[PBEsol] Ni3AgZn4 (Cmmm), (010) surface, 6.0 Å film: mean distance to the nearest neighbour = 2.447 Å, distance between the film's outermost nuclei = 5.196 Å, shortest distance between two atoms = 2.412 Å
[PBEsol] t-HfO2(1 0 0) surface, slab thickness = 7.1 Å: mean distance to the nearest neighbour = 2.013 Å, distance between the film's outermost nuclei = 5.673 Å, shortest distance between two atoms = 1.995 Å
[PBE] Cu2InAl3 (Fmm2), (110) surface, 8.7 Å film: mean distance to the nearest neighbour = 2.555 Å, distance between the film's outermost nuclei = 7.253 Å, shortest distance between two atoms = 2.467 Å
[PBEsol] BaSrGa3Al(11-20) surface (P3m1, no. 156), slab thickness = 6.6 Å: mean distance to the nearest neighbour = 2.827 Å, distance between the film's outermost nuclei = 4.607 Å, shortest distance between two atoms = 2.557 Å
[PBE] Ti2GeSi3(1 0 0) surface (C2, no. 5), slab thickness = 8.5 Å: mean distance to the nearest neighbour = 2.558 Å, distance between the film's outermost nuclei = 6.580 Å, shortest distance between two atoms = 2.507 Å
[LDA] Ti2CN(11-20) surface (R-3m, no. 166), slab thickness = 4.5 Å: mean distance to the nearest neighbour = 2.053 Å, distance between the film's outermost nuclei = 3.062 Å, shortest distance between two atoms = 2.004 Å
[PBEsol] InGaTeSe, sheet: mean distance to the nearest neighbour = 2.601 Å, height between the outermost atoms = 5.441 Å, lattice constant a = 4.020 Å, lattice constant b = 6.926 Å, mean distance from Se to its 3 nearest neighbours = 2.573 Å, mean distance from Te to its 3 nearest neighbours = 2.736 Å
[LDA] Hg4ZnTe5(1 0 0) surface (Imm2, no. 44), slab thickness = 6.7 Å: mean distance to the nearest neighbour = 2.672 Å, distance between the film's outermost nuclei = 4.966 Å, shortest distance between two atoms = 2.538 Å
[PBE] NiCu4Al5(0 1 0) surface (Cm, no. 8), slab thickness = 6.1 Å: mean distance to the nearest neighbour = 2.471 Å, distance between the film's outermost nuclei = 4.286 Å, shortest distance between two atoms = 2.380 Å
[LDA] Zr2AlC MAX phase (P63/mmc), (11-20) surface, 8.2 Å film: mean distance to the nearest neighbour = 2.294 Å, distance between the film's outermost nuclei = 6.432 Å, shortest distance between two atoms = 2.143 Å
[PBEsol] Rh3Te4 (C2/m), (001) surface, 17.8 Å film: mean distance to the nearest neighbour = 2.609 Å, distance between the film's outermost nuclei = 16.95 Å, shortest distance between two atoms = 2.563 Å
[PBEsol] SnGeSb2(11-20) surface (R3m, no. 160), slab thickness = 9.7 Å: mean distance to the nearest neighbour = 2.724 Å, distance between the film's outermost nuclei = 7.567 Å, shortest distance between two atoms = 2.668 Å
[PBE] W2MoSi6(0 0 1) surface (C2/m, no. 12), slab thickness = 8.9 Å: mean distance to the nearest neighbour = 2.532 Å, distance between the film's outermost nuclei = 8.083 Å, shortest distance between two atoms = 2.454 Å
[r2SCAN+D3(BJ)] As2O3 (Fdd2, no. 43), 2D form, 2 layers thick: mean distance to the nearest neighbour = 1.782 Å, height between the outermost atoms = 6.138 Å, mean spacing of the layers = 4.507 Å
[PBEsol] Ta2Nb2C3(11-20) surface (R3m, no. 160), slab thickness = 4.7 Å: mean distance to the nearest neighbour = 2.068 Å, distance between the film's outermost nuclei = 3.079 Å, shortest distance between two atoms = 2.014 Å
[PBEsol] Si2CGe(0 1 0) surface (Cm, no. 8), slab thickness = 3.4 Å: mean distance to the nearest neighbour = 1.933 Å, distance between the film's outermost nuclei = 3.343 Å, shortest distance between two atoms = 1.788 Å